Simulation summary

C10H18AuClCuN4O4 [#20] / hybrid DFT (HSE06) / sizes of the largest moments within atomic spheres (Cu) 0.71 μB
TiGaAl2 [#123] / DFT (r2SCAN) (remark: metallic, and in good metals electrons carry most of the heat) / bulk over shear modulus 1.69 / longitudinal sound speed 6.66 km/s / transverse sound speed 3.83 km/s / mean sound speed 4.25 km/s / Debye temperature 510 K / minimum lattice thermal conductivity 1.3 W/(m K)